{"formula": "Zr2Ti4NbN7", "sg": "R-3m", "xc": "PET-OMAD-S (machine-learned potential)", "elastic constant C44 [GPa]": 189.9, "Poisson's ratio (Hill average)": 0.264}
{"formula": "Pd3Te", "sg": "I-4", "case": "(110) surface, 14.4 Å film", "xc": "DFT (r2SCAN)", "surface energy [J/m²]": 0.61}
{"formula": "KLiZnTe2(100) surface", "sg": "I-4m2, No. 119", "case": "13.0-Å-thick slab", "xc": "PET-OMat-S (machine-learned potential)", "surface energy [J/m²]": 0.30}
{"formula": "Ba2AuCuAs2(11-20) surface", "sg": "P-6m2, No. 187", "case": "4.4-Å-thick slab", "xc": "hybrid DFT (HSE06)", "calculated smallest direct gap [eV]": 1.417}
{"formula": "TaRu", "case": "(010) slab, ≈10 Å thick, Ru → Co substitution at the outermost Ru sites", "xc": "hybrid DFT (HSE06)", "calculated band gap [eV]": 0.00}
{"formula": "Au5BiS4", "sg": "P-1", "case": "(100) surface, 12.1 Å film", "xc": "DFT (PBEsol)", "ionization potential [eV]": 5.19}
{"formula": "HfZr4Ag", "sg": "P4/mmm, No. 123", "xc": "PET-OMat-S (machine-learned potential)", "elastic constant C44 [GPa]": 58.92, "Poisson's ratio (Hill average)": 0.321, "longitudinal speed of sound in a polycrystal [km/s]": 4.174, "transverse speed of sound in a polycrystal [km/s]": 2.142, "elastic Debye temperature [K]": 254.6}
{"formula": "Mg2CdZn2Te5", "sg": "I-4m2", "case": "(100) surface, 6.7 Å film", "xc": "TM", "calculated band gap [eV]": 1.75}
{"formula": "Ge3N4", "sg": "P31c, No. 159", "case": "Li atom occupying a Ge lattice site (site 1 of 2), substitution level 1/12", "xc": "r2SCAN+rVV10", "net spin moment of the cell [μB]": 3, "largest spin moment on one atom [μB]": 0.635}
{"formula": "Ni4Zn(110) surface", "sg": "I4/m, No. 87", "case": "3.9-Å-thick slab", "xc": "DFT (PBEsol)", "surface energy [J/m²]": 2.81}
{"formula": "Mg6ZnAl", "sg": "P-6m2, No. 187", "case": "Sn atom occupying an Al lattice site, substitution level 1/6", "xc": "optPBE-vdW", "density of states within about 0.4 eV of the Fermi level [states/eV per atom]": 0.384}
{"formula": "KCuO2", "case": "(100) slab, approximately 9 Å thick", "xc": "DFT (PBEsol)", "ionization potential [eV]": 3.65}
{"formula": "Ga4Al2AsSb5(100) surface", "sg": "C2, No. 5", "case": "6.4-Å-thick slab", "xc": "HSE12s", "calculated smallest direct gap [eV]": 0.572}
{"formula": "Hf2NiSi2(100) surface", "sg": "P4/mbm, No. 127", "case": "9.2-Å-thick slab", "xc": "DFT (PBEsol)", "density of states within about 0.2 eV of the Fermi level [states/eV per atom]": 0.482}
{"formula": "SrSiO3", "sg": "Pm-3m", "case": "Ti substituting for Sr, 1 in 8", "xc": "hybrid DFT (HSE06)", "remark": "doubtful", "substitution energy [eV]": 2.75}
{"formula": "Mg2RhCoSb2", "sg": "Ibam", "xc": "DFT (PBEsol)", "energy of formation [eV per atom]": -0.39}
{"formula": "NiCuAl3", "sg": "R3m", "case": "(11-20) surface, 6.9 Å film", "xc": "EAM (force field)", "surface energy [J/m²]": 1.34}
{"formula": "Zr5Pb3Se", "sg": "P63/mcm", "case": "P substituting for Se, 1 in 4", "xc": "r2SCAN+SOC", "remark": "doubtful: it includes the strain energy of another functional's geometry", "substitution energy [eV]": -0.35}
{"formula": "WPt12", "sg": "Im-3", "case": "(001) surface, 7.4 Å film", "xc": "hybrid DFT (HSE06)", "calculated band gap [eV]": 0.00}
{"formula": "RuAgO4(010) surface", "sg": "P-1, No. 2", "case": "14.4-Å-thick slab", "xc": "DFT (r2SCAN)", "surface energy [J/m²]": 0.40}
{"formula": "CuGaAl(101) surface", "sg": "P4/nmm, No. 129", "case": "9.9-Å-thick slab", "xc": "DFT (LDA)", "remark": "doubtful: it includes the strain energy of another functional's geometry", "surface energy [J/m²]": 1.30}
{"formula": "Nb3Mo3PtAl", "sg": "R3", "case": "Zn substituting for Al, 1 in 4", "xc": "DFT (PBEsol)", "density of states within about 0.4 eV of the Fermi level [states/eV per atom]": 1.061}
{"formula": "TiNbCo4", "sg": "C2/m, No. 12", "xc": "HSE12s", "density of states within about 0.4 eV of the Fermi level [states/eV per atom]": 0.722}
{"formula": "Y4Co4InGa", "sg": "C2, No. 5", "xc": "DFT (r2SCAN)", "energy of formation [eV per atom]": -0.29}